{"compound": "YSc3Sb4", "space_group": "Cmmm", "method": "DFT-HSE06", "theoretical band gap [eV]": 0.00}